Simulation summary

compound & symmetry & case & functional & remark & result \\
\hline
an adlayer of HCOO on Ni(111) & - & 0.85 nm² cell & rev-vdW-DF2 & a forced packing, past saturation & work function Φ at 10.6 nm⁻² 6.80 eV; mean net charge per adsorbate from Bader analysis, coverage 10.6 per nm² -0.52 e \\
Si(111) with every top Si atom bearing a single Cl & - & etch step (*Si)2SiCl2 + F2(g) → (*Si)SiCl2F + *SiF (F2 breaking the Si-Si back bond; once the site has reacted with 1 Cl2), 1.15 nm² surface cell & HSE06-D3(BJ)//r²SCAN+rVV10 & r2SCAN+rVV10 missed its lab check on barriers; a lower path may exist; a structure isn't fully relaxed; an adsorbed atom starts beneath the surface; includes the strain of a crowded layer; other bonds change too & reverse activation energy 7.92 eV \\
alpha-quartz SiO2 & P3221 & interstitial H next to interstitial O, charge -1, atom: O with 2 Si at 1.58 to 1.72 Å, part of the defect & HSE06 ΔSCF on r²SCAN geometries & such values missed their lab check & O 1s core-level shift (CLS) referenced to the ideal bulk crystal -2.65 eV \\
gaseous SnF(OH)3 & - & name: fluorotrihydroxotin & ωB97M-V//ωB97X-D3(BJ) & - & ΔE_relax (cation, neutral geometry → cation geometry) -1.04 eV; E(anion, optimized) − E(anion, neutral geometry) -0.99 eV \\
phosphorus–titanium neutral-atom pair in isolation & - & lowest unrestricted SCF solution located & scalar-relativistic r²SCAN & - & ⟨S²⟩(R = 0.15 Å) 0.77; ⟨S²⟩(R = 0.2 Å) 0.76; ⟨S²⟩(R = 0.25 Å) 0.77; ⟨S²⟩(R = 0.3 Å) 3.75; ⟨S²⟩(R = 0.35 Å) 3.75; ⟨S²⟩(R = 0.4 Å) 0.76 \\
gaseous SbH2(OMe)⁺ & - & doublet, cation of: dihydrido(methoxo)antimony & ωB97X-D3(BJ) & - & center–ligand internuclear distance R(Sb–H) 1.690 Å; distance between Sb and O 1.891 Å; ∠H–Sb–H 109 °; min ∠H-Sb-O 100 °; largest angle subtended at Sb by H and O 105 ° \\
hafnium diboride (HfB2) & No. 191 & Ru incorporated on the Hf sublattice, element-rich limits at μi = μi(pure element) or where a vacancy formation energy reaches zero, other compounds neglected & PBEsol on r²SCAN geometries & not checked against measurements; may not be converged with the cell's size & solution energy of Ru under Hf-rich conditions, relative to bulk Ru 4.56 eV; solution energy of Ru under B-rich conditions, relative to bulk Ru 1.33 eV \\
gaseous SiHBrI⁻ & - & singlet, anion of: bromoiodosilyl radical & ωB97X-D3(BJ) & - & Hirshfeld charge on Si -0.14 e; Hirshfeld charge on H -0.14 e; Hirshfeld charge on Br -0.35 e; Hirshfeld charge on I -0.37 e \\